PBEsol gives diffusion of O along the Σ9 (221)[1-10] symmetric tilt grain boundary of fcc Ir (remark: the same calculation in r2SCAN missed its lab check) a segregation energy from its most stable site in bulk Ir (negative if bound) of -0.99 eV. ωB97X-D3(BJ) gives the transition state of the gas-phase ligand exchange Ni(CH2CHCH2)Cp + SiCl4 → NiCpCl + SiCl3CH2CHCH2 (singlet path) a Si-C distance (forming bond) of 2.05 Å and a Si-C Mayer bond order (forming bond) of 0.66. r2SCAN with HSE06 band edges gives interstitial Ag in BN [F-43m] (remark: a lower state may be missing; not converged with the cell's size; less sure for a partly filled d or f shell; an unsure finite-size correction; the host's gap may be too narrow; the guest may have taken a host atom's site) a transition level above valence band (+2/+1) of 0.97 eV and a transition level below conduction band (+2/+1) of 4.82 eV. PBEsol predicts that Y-doped tetragonal (P42/nmc) ZrO₂ with Y on 12.5% of cation sites and compensating vacancies on 3.12% of O sites (clamped to the polar phase's (001) plane at 0% biaxial strain, in its own lowest orientation, one quasi-random Zr28Y4O62 cell) (remark: the same calculation in r2SCAN+rVV10 missed its lab check; the tetragonal cell is distorted, and is tetragonal only on average; linear only in small fields) has a mean static permittivity (at fixed strain) of 34.6, a static permittivity normal to the film (at fixed strain, with its fourfold axis in the film's plane) of 38.4, a lowest principal static permittivity (at fixed strain) of 26.6, a middle principal static permittivity (at fixed strain) of 37.9 and a highest principal static permittivity (at fixed strain) of 39.4. LDA predicts that a bilayer of α-In2Se3-type Al2Se3 (fourfold side down) in AbBcA AbBcA stacking (sites lettered from the bottom, anions in capitals) (remark: not checked against measurements; rough, as the gap is nearly or fully closed) has an energy relative to AbBcA BcCaB stacking of 58.55 meV per unit cell, an interlayer spacing between the facing atomic planes of 3.853 Å and an electrostatic potential step (vacuum above minus below) of -3244.8 mV. LAK on r2SCAN geometries predicts that an O atom (bonded to 2 Ga and 1 Zn; 2.29 Å from the defect) at an O vacancy (charge +2; the missing O was bonded to 3 Zn; nearest metals Zn at 1.8 Å, Zn at 1.9 Å, Ga at 3.0 Å, Ga at 3.1 Å and Ga at 3.2 Å) in a-Ga-Zn-O (cation ratio Ga:Zn = 1:2) (remark: such values missed their lab check; a learned potential made the glass; includes a lasting rearrangement of the glass) has a quadrupole coupling C_Q of ¹⁷O of 4.51 MHz. ωB97M-V/SMD//B3LYP-D4 gives HF₂⁻-induced rupture of the Si–Si bond in the model SiGe cluster SiH₂(OH)-Si(SiH₃)₂GeH₃ in water (3 further explicit waters, etchant at 1 mol/L, associative path) (remark: this method missed its lab check; rough, as its top isn't a saddle) a gas-phase electronic part of the Gibbs energy barrier at 25 °C of -57.0 kJ/mol, a continuum solvation part of the Gibbs energy barrier at 25 °C of 44.7 kJ/mol, a zero-point part of the Gibbs energy barrier at 25 °C of 9.3 kJ/mol, a thermal enthalpy part of the Gibbs energy barrier at 25 °C of -1.2 kJ/mol and an entropic (-TΔS) part of the Gibbs energy barrier at 25 °C of 58.6 kJ/mol. rev-vdW-DF2 predicts that an ordered monolayer of the phosphonic acid C6H6F9O3P (R-PO(OH)2 → RPO3H* + H*, R = 1H,1H,2H,2H-perfluorohexyl, H* on a surface anion) on bare rutile SnO2(110) (1.86 molecules per nm², 2 per cell) (remark: not checked against measurements; sensitive to the slab's thickness; protons moved, so the layer isn't quite the equation's product) has a reaction energy per molecule (from the uncoated surface and the gas, negative if favourable) of -4.29 eV and a reaction energy per area (from the uncoated surface and the gas, negative if favourable) of -8.0 eV/nm².